Calculated properties

r2SCAN+U predicts that monoclinic NiPd2O3 in #12 has a mass density of 7.63 g/cc, an E_hull (compound itself excluded from the hull) of 125 meV/atom and a density of states at the Fermi energy of 0.29 per eV per atom.
r²SCAN gives orthorhombic MgAu in #62 a mass density of 10.47 g/cc, a cohesive energy of 3.12 eV atom⁻¹ and a density of states at the Fermi energy of 0.278 per eV per atom.